{"formula": "Zr8Sn4CN3", "sg": "P-3m1", "xc": "r²SCAN", "computed bandgap energy [eV]": 0.00}